crystal & symmetry & method & result \\
\hline
cubic Br3ClNa4 & Pm-3m & GGA-PBEsol & calculated VBM–CBM gap 4.25 eV \\
tetragonal CuMo2Ti2 & I4/mmm & PET-OMat-S (machine-learned potential) & lowest zone-centre optic mode frequency (negative when imaginary) 126.0 cm^-1 \\
tetragonal Pt2Ru4TaW & I4/mmm & SevenNet-l3i5 (machine-learned potential) & lowest zone-centre optic mode frequency (negative when imaginary) -80.65 cm^-1 \\
Sc2HfAu2 & P-3m1 & HSEsol & calculated VBM–CBM gap 0.00 eV \\